Formula; Symmetry; Theory; Remark; Energy of mixing from Ir3Ge and Ir3Sn in the I4/mcm structure [meV/atom]
Ir6SnGe; I-42m; PBEsol; doubtful: the cell and its end members may not have kept one structure; 32.76